Calculated properties

formula, case, functional, remark, "infrared intensity (per cell, summed over both in-plane directions) [km/mol]"
amorphous SiO2 with 4.1 OH/nm², "band of the skeletal bend at Si bonded to C and three O (mixed with the symmetric Si-O stretch of O bonded to two Si; the higher in wavenumber of 2 such; one mode per cell) at the reacting site after the step O-H* + SiPh(OMe)3 → O-SiPh(OMe)2* + MeOH, supercell cross-section 1.5 nm²", DFT (PBEsol), "not checked against measurements; one small patch, and a learned potential made the glass; the product may have lower forms; less sure, as it couples to atoms that were held; rough, from few k-points", 320